compound	system	method	remark	result
alpha-alumina	Ga_Al–H_i pair, q = 0, S = 1/2, approximately C3 symmetry	r2SCAN on HSE06 geometries	this charge is never the stable one	net spin on all the Al atoms 0.01 electrons; net spin on all the Ga atoms 0.00 electrons; net spin on all the H atoms 0.63 electrons; net spin on all the O atoms 0.36 electrons
w-aluminum nitride	Ga_Al–N_i pair, q = +1, S = 1, approx. Cs point group	PBEsol on HSE06 geometries	-	net spin on all the Al atoms 0.15 electrons; net spin on all the Ga atoms 0.04 electrons; net spin on all the N atoms 1.81 electrons